Calculated properties

Within rev-vdW-DF2, the band of the antisymmetric Si-Cl stretch of Cl bonded to Si (mixed with the symmetric Si-N stretch of NH bonded to two Si; 2 modes per cell) at the reacting site after the step N-H* + SiCl4 → N-SiCl3* + HCl on β-Si3N4(0001) with 6.0 NH2 and 6.0 NH per nm² (1.5 nm² cell) (remark: such values missed their lab check in r2SCAN+rVV10; the product may have lower forms; less sure, as it couples to atoms that were held) is found to have an intensity-weighted band center in the harmonic approximation of 551 cm⁻¹.

The band of the antisymmetric Ru-O stretch of O bonded to three Ru (2 modes per cell) at the reacting site after the step OMe* → O* + CH3* (earlier: OMe is adsorbed alone) on bare Ru(0001) (1.0 nm² cell) was studied in r2SCAN+rVV10 (remark: such values missed their lab check in r2SCAN+rVV10; the product may have lower forms), where its intensity-weighted band center in the harmonic approximation equals 428 cm⁻¹ and its harmonic frequency with H replaced by D equals 428 cm⁻¹.

Within PBEsol, the band of the symmetric Si-F stretch of F bonded to Mo and Si (one mode per cell) at the reacting site before the step F* + SiF3* → SiF4 (earlier: SiF4 dissociates at its bond to F) on clean (110) surface of molybdenum (supercell cross-section 1.1 nm²) (remark: such values missed their lab check in r2SCAN+rVV10) is found to have a harmonic vibrational frequency of 648 cm⁻¹.

Within HSE06 at r2SCAN's lattice, a pair made of the hydrogen interstitial and nitrogen on the oxygen site in tetragonal GeO2 (charge +1, Cs symmetry, local vibrational mode: the highest of 3, mainly a stretch of O-H) (remark: rough, as the stretch pulls hard on its neighbours) is found to have a harmonic frequency of 3395 cm⁻¹.

The band of the bend of OH bonded to three Hf (the higher in wavenumber of 2 such; one mode per cell) at the reacting site before the step O-H* + O-HfCl3* → (O)2HfCl2* + HCl (earlier: HfCl4 binds at O-H and loses Cl as HCl; one surface proton had also moved) on HfO2(001) (monoclinic, hydroxylated, 7.6 bridging OH/nm²) (supercell cross-section 1.1 nm²) was studied in r2SCAN+rVV10 (remark: such values missed their lab check in r2SCAN+rVV10), where its harmonic vibrational frequency equals 798 cm⁻¹.

Within rev-vdW-DF2, the band of the symmetric C-H stretch of CH3 bonded to Si (one mode per cell) at the reacting site after the step SiH3CH3(g) → SiH2CH3* + H* (at the two atoms of one dimer (bare Si and bare Si)) on clean Si0.5Ge0.5(001) with the 2×1 reconstruction (supercell cross-section 2.5 nm²) (remark: the product may have lower forms) is found to have a harmonic vibrational frequency of 2935 cm⁻¹.

Within r2SCAN+rVV10, the band of the Si-O stretch of O bonded to Mo and Si (one mode per cell) at the reacting site after the step MoO2Cl2 → MoO2Cl* + Cl* on clean Si(100)-p(2×2) with buckled dimers (supercell cross-section 1.2 nm²) (remark: the product may have lower forms) is found to have a harmonic vibrational frequency of 780 cm⁻¹.

Within rev-vdW-DF2, the band of the O-H stretch of weakly hydrogen-bonded OH bonded to three La (the higher in wavenumber of 2 such; 2 modes per cell) at the reacting site before the step O-H* + MoO2Cl2 → O-MoO2Cl* + HCl on hydroxylated (0001) surface of hexagonal La2O3 with 10.0 OH groups per square nanometer (supercell cross-section 1.2 nm²) (remark: such values missed their lab check in r2SCAN+rVV10; one of several forms of this termination) is found to have an intensity-weighted band center in the harmonic approximation of 3654 cm⁻¹.